Computed values

YAgHg (P$\bar{6}$m2, No. 187) | r2SCAN+rVV10 | E$_f$ -0.4 eV per atom
Nb$_2$V$_3$Ga (P6$_3$/mmc, No. 194) | r2SCAN | atomic volume 15 A^3/atom
SnS (P21/m) | r2SCAN+rVV10 (remark: without LO-TO splitting) | highest-frequency Γ mode without LO–TO splitting 244 cm⁻¹
K$_2$TeI$_2$Br$_4$ (I4/m, No. 87) | r2SCAN+rVV10 | atomic volume 36 A^3/atom